Computed values

## gaseous Ga(OAc)2, name: bis(acetato)gallium
binary-encounter-Bethe (BEB) theory on G0W0 levels//ωB97X-D3(BJ) results
remark: not checked against measurements
total ionization cross section at an incident electron energy of 10 eV: 0.167 Å²
total ionization cross section at an incident electron energy of 12 eV: 0.494 Å²
total ionization cross section at an incident electron energy of 15 eV: 1.80 Å²
total ionization cross section at an incident electron energy of 20 eV: 5.31 Å²
total ionization cross section at an incident electron energy of 30 eV: 11.0 Å²
total ionization cross section at an incident electron energy of 50 eV: 16.5 Å²

## slab model of the antipolar orthorhombic Pbca HfO2 (100) surface (free-standing, 6 cation layers), -3% biaxially strained bare slab, indexed to a 10.0 × 5.2 × 5.0 Å cell
r2SCAN+rVV10 results
remark: not checked against measurements; it may have no barrier to the lower form; only metastable
avg. cation Bader charge, cation layer no. 1 from higher-vacuum-level surface: 2.58 e
avg. cation Bader charge, cation layer no. 2 from higher-vacuum-level surface: 2.64 e
avg. cation Bader charge, cation layer no. 3 from higher-vacuum-level surface: 2.64 e
avg. cation Bader charge, cation layer no. 4 from higher-vacuum-level surface: 2.65 e
avg. cation Bader charge, cation layer no. 5 from higher-vacuum-level surface: 2.64 e
avg. cation Bader charge, cation layer no. 6 from higher-vacuum-level surface: 2.58 e

## gaseous Ta(NtBu)Br, name: bromo(tert-butylimido)tantalum
binary-encounter-Bethe (BEB) theory on G0W0 levels//ωB97X-D3(BJ) results
remark: not checked against measurements; a ground state's spin is unsure; spin-contaminated
total ionization cross section at an incident electron energy of 50 eV: 23.4 Å²
total ionization cross section at an incident electron energy of 70 eV: 24.1 Å²
total ionization cross section at an incident electron energy of 100 eV: 23.0 Å²
total ionization cross section at an incident electron energy of 200 eV: 17.7 Å²
total ionization cross section at an incident electron energy of 500 eV: 10.2 Å²
total ionization cross section at an incident electron energy of 1000 eV: 6.13 Å²

## an N vacancy near the interface of SiO2 on the polar faces of GaN, 3.2 Å into the GaN from interface 2, the N face, (000-1), of GaN against SiO2, at a site bonded to 4 Ga
HISS results
remark: one site in one model; the same calculation in HSE06 missed its lab check
energy of the +1/-1 transition level relative to the valence-band edge of GaN: 3.45 eV

## GaN (P63mc), interstitial Be at the perfect basal screw dislocation, Burgers vector 1/3⟨11-20⟩, line along ⟨11-20⟩, core structure: shuffle set, in the middle of a six-membered ring, one defect per 12.7 Å of line
dielectric-dependent r2SCAN hybrid on r2SCAN geometries results
remark: the same calculation in r2SCAN missed its lab check in Si; the core shifts or is rebuilt, so it depends on the defects' spacing
binding energy to the dislocation in charge state +2 (positive = attractive): 2.62 eV

## ordered Mg0.5Zn0.5Se (P-4m2, no. 115), zinc-site scandium (ScZn), ordered alloy
r2SCAN+rVV10 with HSE06 band edges + a polaron self-interaction correction results
remark: such peaks were too low in GaN; this method missed its lab check on levels
luminescence peak if a centre of charge 0 captures a hole radiatively: 2.04 eV

## Cu (fcc) sigma-7 (321)[-111] symmetric tilt grain boundary with F solute, A = 0.96 nm² per solute
r2SCAN results
remark: only its sign was checked against measurements
effect of solute on work of separation, per solute atom, Rice-Wang (positive = cohesion-enhancing, negative = embrittling), ground-state solute site on either fracture surface: -1.70 eV
Δ(2γ_int), solute at its most stable site on either fracture surface: -0.28 J m⁻²

## In-Ga-Zn oxide (amorphous, 1:4:1 metal atomic ratio), O atom (bonded to 2 Ga and 1 Zn at 1.85 to 1.92 Å), pristine, quenched model 4
r2SCAN with semicore states results
remark: such values missed their lab check; a learned potential made the glass
¹⁷O QCC (C_Q): 4.94 MHz

## the reactant complex of the gas-phase protolysis Ru(acac)2(CO)2 + HCl → Ru(acac)Cl(CO)2 + Hacac, singlet; Hacac: acetylacetone (enol), acac: acetylacetonate
r2SCAN-D4//ωB97X-D3(BJ) results
remark: not checked against measurements
enthalpy change from the free reactants at 298 K: -33.3 kJ mol⁻¹

## 2H-AlN, boron–silicon complex (BAl–SiAl), charge 0, spin 1/2, about C1 symmetry, nucleus: Al with 4 N at 1.88 to 1.95 Å, 3.21 Å from the atom with the most spin
HSE06 results
remark: the isotropic part lacks core polarization
smallest-magnitude principal value of the ²⁷Al hyperfine tensor: 85.0 MHz
intermediate-magnitude principal value of the ²⁷Al hyperfine tensor: 85.1 MHz
principal ²⁷Al hyperfine coupling of largest magnitude: 94.5 MHz

## a-In-Zn-O (cation ratio In:Zn = 2:1), In atom (bonded to 5 O; 3.41 Å from the defect) at an O vacancy with one H 2.7 Å away (charge -1; as H on metal; the missing O was bonded to 3 In and 1 Zn; the metals nearest to the vacant site are In at 1.5 Å, In at 2.1 Å, Zn at 2.2 Å, In at 2.4 Å and In at 3.7 Å)
LAK on r2SCAN geometries results
remark: such values missed their lab check, which had only other elements; a learned potential made the glass; it may ionize in a larger cell; metals trap two of the electrons, and in HSE06 such forms are almost never as stable as charge +1
QCC C_Q for In-115: -120 MHz

## O3 adsorbed on fluorinated wurtzite ZnO(0001), with 5.6 bridging F per nm², molecular adsorption, coverage 0.92 nm⁻²
r2SCAN+rVV10 results
remark: the gap nearly closes, so it's sensitive to the cell and method; the slab has an unscreened polarization field; a bond of the surface opens
Bader charge on the adsorbate (net, positive for electron loss): -0.70 e
adsorption-induced vacuum level shift: 0.42 eV
size of the Hirshfeld-partitioned spin moment on the adsorbed species: 0.86 Bohr magnetons